Simulation summary

| Formula | Symmetry | System | Method | Remark | Result | expt. |
|---|---|---|---|---|---|---|
| CdZn3Se2Te2 | R3m | +2.25% uniaxial strain along [11-20], other dimensions held | Stillinger-Weber (force field) | - | lowest optical phonon at the zone centre (negative if imaginary) 44.04 cm⁻¹ | - |
| Ti5S2Se6Te2 | P3m1 | - | rVV10 | without LO-TO splitting | highest zone-center phonon frequency 339 cm-1 | - |
| In<sub>3</sub>SbP<sub>2</sub>As<sub>2</sub> | Amm2 | - | HSE06 | - | calculated band gap 0.00 eV | - |
| Ni<sub>2</sub>In<sub>3</sub>Sn | Fmm2 | - | PET-OMat-S (machine-learned potential) | - | highest zone-centre vibration of the computed cell 185.5 cm⁻¹; energy of mixing from NiIn2 and NiSn2 in the I4/mcm structure -1.579 meV/atom | - |
| SnWS2Te2 | P3m1 | - | r²SCAN | - | calculated band gap 0.00 eV | - |
| HgI | I4/mmm | - | evGW0@r2SCAN | - | calculated smallest direct gap 3.053 eV | - |
| Be<sub>2</sub>CuInTe<sub>4</sub> | I-42m | constrained to the Be<sub>2</sub>CuGaTe<sub>4</sub> lattice | DD-r2SCANH | - | calculated band gap 1.61 eV | - |
| CaSn<sub>2</sub> | P-3m1 | [11-20] axis strained uniaxially by +1.5% | LDA | without LO-TO splitting | highest zone-center phonon frequency 162 cm-1 | - |
| MoZnSb | I4mm | - | PET-OMAD-S (machine-learned potential) | - | formation energy 0.11 eV/atom | - |
| Ga<sub>4</sub>Al<sub>2</sub>N<sub>4</sub>SbP | Cm | - | PET-OMat-S (machine-learned potential) | - | lowest optical phonon at the zone centre (negative if imaginary) 39.51 cm⁻¹ | - |
| ordered InSe<sub>2.5</sub>S<sub>0.5</sub> | P1 | - | HSE06+D3(BJ) | - | hole mass (harmonic mean over directions) 0.853 m_e; shear modulus (Hill average) 13.08 GPa; Young's modulus (Hill average) 33.33 GPa; highest zone-centre vibration of the computed cell 312.7 cm⁻¹; energy of mixing from InSe3 and InS3 in the P1 structure -5.890 meV/atom; Poisson's ratio (Hill average) 0.274 | - |
| Ba3Sc4O9 | R-3 | - | MACE-MPA-0 (machine-learned potential) | - | bulk modulus 120 GPa | - |
| La<sub>3</sub>TeS<sub>2</sub> | P-3m1 | - | PBEsol | - | resistivity times mean free path, ρλ (in the basal plane) 18.36 10⁻¹⁶ Ω m²; resistivity times mean free path, ρλ (along c) 19.78 10⁻¹⁶ Ω m²; Poisson's ratio (Hill average) 0.297; longitudinal speed of sound in a polycrystal 4.506 km/s; transverse speed of sound in a polycrystal 2.420 km/s; elastic Debye temperature 268.2 K | - |
| SrCaI2Br2 | P-1 | - | PBEsol | without LO-TO splitting | highest zone-center phonon frequency 178 cm-1 | - |
| Hf<sub>3</sub>Nb<sub>5</sub>Ru<sub>4</sub> | I4/mmm | [001] axis strained uniaxially by +1% | HSE06 | - | calculated band gap 0.00 eV | - |
| PbSn5S6 | C2/m | - | r²SCAN | - | volume 24.8 Å³/atom | - |
| RhPt<sub>2</sub>Sn | P4/mmm | - | WC | - | density of states within about 0.2 eV of the Fermi level 0.639 states/eV per atom; mean Fermi velocity 3.005 10⁵ m/s | - |
| Sn4AsBr5 | C2/m, #12 | - | PBEsol | - | volume 33.0 Å³/atom | - |
| HgGa<sub>4</sub>P<sub>4</sub>Se | R3m | constrained to the HgGa<sub>4</sub>As<sub>4</sub>Se lattice | r2SCAN+rVV10 | - | calculated smallest direct gap 0.613 eV | - |
| orthorhombic GeSe | - | [010] axis strained uniaxially by -0.5% | r2SCAN+rVV10 | - | energy relative to the unstrained cell 0.118 meV/atom; uniaxial stress, positive in tension -0.306 GPa | - |
| Na2H2ClF3 | Pm | - | HLE17 | doubtful | hole mass (harmonic mean over directions) 2.332 m_e | - |
| Ca<sub>2</sub>ScO<sub>3</sub> | Immm | - | MS1 | - | calculated band gap 0.00 eV | - |
| TaTe<sub>4</sub> | P4/mcc | [001] axis strained uniaxially by +1.6% | LDA | without LO-TO splitting | highest zone-center phonon frequency 184 cm-1 | - |
| TiRh<sub>3</sub>In<sub>2</sub> | P4/mmm | - | HSE06 | - | calculated band gap 0.00 eV | - |
| LaHf<sub>2</sub>Ni | P4/mmm | - | r²SCAN | - | lowest optical phonon at the zone centre (negative if imaginary) 42.11 cm⁻¹ | - |
| NiCo<sub>4</sub>Pd | P2/m | - | r²SCAN | - | mean distance from the Ni site to its 12 nearest neighbours 2.549 Å | - |
| ordered Al<sub>2</sub>Se<sub>0.5</sub>S<sub>2.5</sub> | P1 | - | HSE06 | - | calculated band gap 3.98 eV | - |
| rock-salt PbTe | - | [111] axis strained uniaxially by +2.4% | HSE06 | - | calculated smallest direct gap 1.162 eV; energy relative to the unstrained cell 2.631 meV/atom; uniaxial stress, positive in tension 1.033 GPa | unstrained PbTe (rocksalt, Fm-3m): smallest direct gap 0.32 eV (300 K, direct) |
| AgCu2SbTe4 | I-42m | - | rev-vdW-DF2 | - | density of states within about 0.2 eV of the Fermi level 0.395 states/eV per atom | - |
| MgTiIrAl | F-43m | - | r²SCAN | - | formation energy -0.75 eV/atom | - |
| ordered Cs<sub>0.5</sub>Rb<sub>0.5</sub>HI<sub>2</sub> | I422 | - | PBEsol+D3 | - | mean electron effective mass 0.75 m_e | - |
| Mg<sub>4</sub>RhPd<sub>2</sub>Au | R-3m | [0001] axis strained uniaxially by +2% | HSE06 | - | density of states within about 0.2 eV of the Fermi level 0.366 states/eV per atom; energy relative to the unstrained cell 3.191 meV/atom; uniaxial stress, positive in tension 3.038 GPa | - |